We ran RPBE//PBE0-D3(BJ) on the gas-phase reaction SiI3CH2CHCH2 → CH2CHCH2 + SiI3 (remark: not checked against measurements) and found that its enthalpy of reaction at 298 K is 210.9 kJ/mol.
When the gas-phase reaction CH3C(O)OH + Si(OH)(OSiH3)3 → H2O + Si(OSiH3)3(OC(O)(CH3)) (second reactant: a molecular model of a lone silanol; surface modeled: silica) is calculated with PW6B95-D3(BJ)//ωB97X-D3(BJ) (remark: not checked against measurements), the ΔH_rxn at 298 K is -4.3 kJ/mol.
When the gas-phase reaction Al(C2H5)3 → Al(C2H5) + CH3CH2CH2CH3 is calculated with optB88-vdW//PBE0-D3(BJ) (remark: not checked against measurements), the enthalpy of reaction at 298 K is 113.4 kJ/mol.
When the gas-phase reaction Ti(tBu)4 → TiH(tBu)3 + Me2C=CH2 is calculated with ωB97M(2)//PBE0-D3(BJ) (remark: not checked against measurements), the enthalpy of reaction at 298 K is 98.7 kJ/mol.
We ran CCSD(T)//ωB97X-D3(BJ) on the gas-phase addition reaction of OsO₄ with NH₃ giving OsO₃(NH₂)(OH) (remark: not checked against measurements) and found that its ΔH_rxn at 298 K is 74.0 kJ/mol.
When the gas-phase reaction Al(CH3CH(CH2)CH3)F2 → AlHF2 + CH3C(CH2)CH3 is calculated with r²SCAN-D4//PBE0-D3(BJ) (remark: not checked against measurements), the enthalpy of reaction at 298 K is 114.6 kJ/mol.
We ran optB88-vdW//PBE0-D3(BJ) on the gas-phase reaction tmeda → CH3N(CH3)CHCH2 + HN(CH3)2 (tmeda: tetramethylethylenediamine) (remark: not checked against measurements) and found that its enthalpy of reaction at 298 K is 43.3 kJ/mol.
When the gas-phase reaction Al(C2H5)Br2 → AlHBr2 + C2H4 is calculated with PBE0-D3(BJ) (remark: the same calculation in ωB97M-V missed its lab check), the enthalpy of reaction at 298 K is 145.1 kJ/mol and the entropy of reaction at 298 K and 1 bar is 142 J/(mol K).
When the gas-phase ligand exchange Ir(EtCp)(cod) + Al(CH3)3 → Ir(CH3)(cod) + Al(EtCp)(CH3)2 (cod: 1,5-cyclooctadiene) is calculated with ωB97M-V//ωB97X-D3(BJ) (remark: not checked against measurements), the ΔH_rxn at 298 K is 186.1 kJ/mol, the molar Gibbs energy change on reaction at 100 °C and a pressure of 1 bar is 176.1 kJ/mol, the molar Gibbs energy change on reaction at 200 °C and a pressure of 1 bar is 172.6 kJ/mol, the molar Gibbs energy change on reaction at 300 °C and a pressure of 1 bar is 169.0 kJ/mol and the molar Gibbs energy change on reaction at 400 °C and a pressure of 1 bar is 165.3 kJ/mol.
When the gas-phase reaction Al(dmap)I2 → AlI2 + dmap (dmap: 1-dimethylamino-2-propoxide) is calculated with optB88-vdW//PBE0-D3(BJ) (remark: not checked against measurements), the enthalpy of reaction at 298 K is 503.0 kJ/mol.
When the gas-phase reaction GaMe2(NHtBu) → GaMe2(NH2) + Me2C=CH2 is calculated with PBE0-D3(BJ) (remark: not checked against measurements), the enthalpy of reaction at 298 K is 65.0 kJ/mol and the entropy of reaction at 298 K and 1 bar is 188 J/(mol K).
We ran ωB97M-V//PBE0-D3(BJ) on the gas-phase reaction SnMe3(NMe2) → SnHMe3 + MeN=CH2 (remark: not checked against measurements) and found that its enthalpy of reaction at 298 K is 90.5 kJ/mol, its reaction Gibbs free energy at 298 K and 1 bar is 44 kJ/mol, its reaction Gibbs free energy at 500 K and 1 bar is 10 kJ/mol and its reaction Gibbs free energy at 700 K and 1 bar is -24 kJ/mol.
When the gas-phase reaction SiH3I → SiH3 + I is calculated with optB88-vdW//PBE0-D3(BJ) (remark: not checked against measurements), the enthalpy of reaction at 298 K is 292.6 kJ/mol.
When the gas-phase reaction Rh(C5Me5)(chd) + NH3 → Rh(NH2)(chd) + C5Me5H (chd: 1,3-cyclohexadiene) is calculated with ωB97M-V//PBE0-D3(BJ) (remark: not checked against measurements), the enthalpy of reaction at 298 K is 212.1 kJ/mol, the reaction Gibbs free energy at 298 K and 1 bar is 198 kJ/mol, the reaction Gibbs free energy at 500 K and 1 bar is 188 kJ/mol and the reaction Gibbs free energy at 700 K and 1 bar is 178 kJ/mol.
We ran PBE0-D3(BJ)//ωB97X-D3(BJ) on the abstraction reaction SiH₂Cl₂ + H → SiHCl₂ + H₂ in the gas phase and found that its ΔH_rxn at 298 K is -51.7 kJ/mol.
We ran PW6B95-D3(BJ)//ωB97X-D3(BJ) (ωB97X-V for some structures) on the gas-phase oxidative addition Ru(PhEt) + CH3OH → RuH(CH3O)(PhEt) (PhEt: ethylbenzene) (remark: the same calculation in ωB97M-V missed its lab check on transition metals' reaction enthalpies) and found that its ΔH_rxn at 298 K is -152.3 kJ/mol.
When the gas-phase ligand exchange Ni(EtCp)2 + AlH3 → NiH(EtCp) + AlH2(EtCp) is calculated with r²SCAN-D4//ωB97X-D3(BJ) (remark: not checked against measurements), the ΔH_rxn at 298 K is 82.9 kJ/mol.
When the abstraction reaction IrF₆ + H → IrF₅ + HF in the gas phase is calculated with CCSD(T)//ωB97X-D3(BJ) (remark: the same calculation in ωB97M-V missed its lab check on transition metals' reaction enthalpies; a ground state's spin is unsure; strong spin-orbit coupling is left out), the ΔH_rxn at 298 K is -252.3 kJ/mol.
We ran PBE0-D3(BJ) on the gas-phase reaction WBr5 → WBr4 + Br (remark: not checked against measurements; spin-orbit coupling is treated only roughly) and found that its enthalpy of reaction at 298 K is 197.9 kJ/mol and its entropy of reaction at 298 K and 1 bar is 134 J/(mol K).
When the gas-phase reaction Lu(OtBu)3 → Lu(OH)(OtBu)2 + Me2C=CH2 is calculated with r²SCAN-D4//PBE0-D3(BJ) (remark: not checked against measurements), the enthalpy of reaction at 298 K is 68.4 kJ/mol.
When the gas-phase reaction MoOF4 + Si(NH2)(OSiH3)3 → Mo(NHSi(OSiH3)3)(OH)F4 (second reactant: a molecular model of an amino group on oxide; surface modeled: silicon oxynitride) is calculated with r²SCAN-D4//ωB97X-D3(BJ) (remark: not checked against measurements), the ΔH_rxn at 298 K is 30.9 kJ/mol.
When the gas-phase reaction SiI3CH2CHCH2 → SiI2CH2CHCH2 + I is calculated with RPBE//PBE0-D3(BJ) (remark: not checked against measurements), the enthalpy of reaction at 298 K is 244.5 kJ/mol.
We ran CCSD(T)//ωB97X-D3(BJ) on the gas-phase reaction NH3 + SiCl(OSiH3)3 → HCl + Si(NH2)(OSiH3)3 (second reactant: a molecular model of a chloride; surface modeled: silica) (remark: not checked against measurements) and found that its ΔH_rxn at 298 K is 29.1 kJ/mol.
When the gas-phase oxidative addition WCp2 + HCl → WHCp2Cl is calculated with PBE0-D3(BJ)//ωB97X-D3(BJ) (remark: the same calculation in ωB97M-V missed its lab check on transition metals' reaction enthalpies; strong spin-orbit coupling is left out), the ΔH_rxn at 298 K is -220.1 kJ/mol.
When the gas-phase reaction B(OMe)3 + NH3 → B(NH2)(OMe)2 + MeOH is calculated with PBE0-D3(BJ) (remark: not checked against measurements), the enthalpy of reaction at 298 K is 31.6 kJ/mol and the entropy of reaction at 298 K and 1 bar is 23 J/(mol K).
We ran ωB97M(2)//PBE0-D3(BJ) on the gas-phase reaction GeH3(tBu) → GeH2 + isobutane (remark: not checked against measurements) and found that its enthalpy of reaction at 298 K is 135.9 kJ/mol.
We ran ωB97M-V//PBE0-D3(BJ) on the gas-phase reaction AlH3(NEtMe2) → AlH(NEtMe2) + H2 (remark: not checked against measurements) and found that its enthalpy of reaction at 298 K is 182.4 kJ/mol, its reaction Gibbs free energy at 298 K and 1 bar is 145 kJ/mol, its reaction Gibbs free energy at 500 K and 1 bar is 119 kJ/mol and its reaction Gibbs free energy at 700 K and 1 bar is 93 kJ/mol.
When the gas-phase ligand exchange Rh(CH2CHCH2)3 + AlI3 → Rh(CH2CHCH2)2I + Al(CH2CHCH2)I2 is calculated with PW6B95-D3(BJ)//ωB97X-D3(BJ) (remark: not checked against measurements), the ΔH_rxn at 298 K is 36.5 kJ/mol.
We ran r²SCAN-D4//PBE0-D3(BJ) on the gas-phase reaction Pt(CH3)3Cp → Pt(CH3)3 + Cp (remark: not checked against measurements) and found that its enthalpy of reaction at 298 K is 281.8 kJ/mol.
When the gas-phase oxidative-addition pathway from RhCl₃ + HI to RhHCl₃I is calculated with r²SCAN-D4//ωB97X-D3(BJ) (remark: the same calculation in ωB97M-V missed its lab check on transition metals' reaction enthalpies; a ground state's spin is unsure; a species has a lower, rearranged form), the ΔH_rxn at 298 K is -65.6 kJ/mol.
We ran PBE0-D3(BJ)//ωB97X-D3(BJ) on the metathesis reaction NbCl₅ + AlI₃ → NbCl₄I + AlClI₂ in the gas phase (remark: not checked against measurements) and found that its ΔH_rxn at 298 K is -2.2 kJ/mol.
When the gas-phase reaction Al(hfac)Cl2 → Al(CF3)Cl2 + CF3C(O)CHCO (hfac: hexafluoroacetylacetonate) is calculated with r²SCAN+rVV10//PBE0-D3(BJ) (remark: not checked against measurements), the enthalpy of reaction at 298 K is 363.1 kJ/mol.